{"compound": "orthorhombic TbRuB2(101) surface", "space_group": "Pnma", "system": "outermost layer Tb2Ru, subsurface 2 B", "method": "r2SCAN", "WF [eV]": 2.45}
{"compound": "M-type LuTaO4", "space_group": "C2/c", "system": "Lu vacancy, in the growth that favours it most", "method": "r²SCAN with HSE06 band edges", "formation energy with the Fermi level at midgap [eV]": 1.80}
{"compound": "triclinic Gd4Zr3O12", "space_group": "P-1", "method": "r2SCAN", "E_f [eV per atom]": -3.77}
{"compound": "hexagonal Mn5Ge3(0001) surface", "space_group": "P6_3/mcm", "system": "outermost layer 2 Mn, subsurface Mn3Ge3", "method": "r2SCAN", "WF [eV]": 3.62}
{"compound": "orthorhombic Sc5As2Se(100) surface", "space_group": "Pnma", "system": "outermost layer half a layer of Sc, subsurface Se, 2 Sc, 2 As, Sc, Sc, Sc, Sc, 2 As, 2 Sc, Se, 2 Sc and Se", "method": "r2SCAN", "WF [eV]": 3.26}
{"compound": "rutile SnO2", "space_group": "P42/mnm", "system": "Ta on Sn's site next to a vacancy of Sn", "method": "HSE06", "remark": "Ta_Sn–v_Sn can rearrange into a lower defect; v_Sn(-4) may not be converged; v_Sn can rearrange into a lower defect", "binding energy Eb for Fermi level at the conduction band minimum (positive if bound) [eV]": 3.01}
{"compound": "Pd3Si0.5P0.5", "space_group": "Pnma", "system": "random alloy", "method": "r2SCAN", "E_f [eV per atom]": -0.56}
{"compound": "monoclinic Na3DyCl6", "space_group": "P2_1/c", "system": "O incorporated on the Cl sublattice, at (0.25, 0.69, 0.42) on a 4e lattice site", "method": "r²SCAN+rVV10 with HSE06 band edges", "number of unpaired electrons (q = +2)": 1, "number of unpaired electrons (q = +1)": 0.00, "number of unpaired electrons (q = 0)": 1, "number of unpaired electrons (q = -1)": 0.00}
{"compound": "zircon-type YCrO4", "method": "r2SCAN", "nearest-neighbour bond length d(Cr–O) [Å]": 1.69, "nearest-neighbour bond length d(Y–O) [Å]": 2.30}
{"compound": "tetragonal MgHf2Pt2(110) surface", "space_group": "P4/mbm", "system": "outermost layer half a layer of Mg, subsurface Hf", "method": "r2SCAN", "outward relaxation of surface Mg atoms relative to the slab center [Å]": -0.10}
{"compound": "monoclinic ZrSe3", "space_group": "P2_1/m", "system": "F incorporated on the Se sublattice, 2e site at (0.74, 0.25, 0.45), most favorable growth conditions for the defect", "method": "r²SCAN+rVV10 with HSE06 band edges", "remark": "further charges may be stable", "energy of formation for net charge +1 with the electron chemical potential at the VBM [eV]": 0.76, "energy of formation for net charge 0 with the electron chemical potential at the VBM [eV]": 1.76}
{"compound": "monoclinic AgZnGaTe3", "space_group": "Cm", "system": "Te vacancy, 2a site at x = 0.5, y = 0, z = 0.73, growth conditions giving the lowest defect formation energy", "method": "r²SCAN+rVV10 with HSE06 band edges", "formation energy with the Fermi level at midgap [eV]": 1.77}
{"compound": "orthorhombic HfO2", "space_group": "Pca2_1", "system": "Si incorporated on the Hf sublattice adjacent to Sr incorporated on the Hf sublattice", "method": "r2SCAN", "remark": "the host may rearrange around Si_Hf–Sr_Hf(0)", "binding energy Eb for (Si_Hf–Sr_Hf) (q = 0) formed from Si_Hf (q = 0) + Sr_Hf (q = 0) (positive if bound) [eV]": 1.74}
{"compound": "trigonal Sr2CaO3(21-32) surface", "space_group": "P-3m1", "system": "outermost layer Sr2CaO3, subsurface Sr2CaO3, from the bulk band edges", "method": "HSE06", "ionization potential [eV]": 4.67}
{"compound": "wurtzite AlN", "space_group": "P63mc", "system": "Ge on Al's site next to interstitial H", "method": "HSE06", "remark": "shallow levels aren't counted", "maximum stable defect charge q [e]": 2, "lowest stable q [e]": -2}
{"compound": "BaGeO3", "space_group": "P212121", "system": "Sb on Ge's site", "method": "r²SCAN with HSE06 band edges", "photoluminescence linewidth at 300 K for recombination of a valence-band hole with the defect in charge state 0 [eV]": 0.82}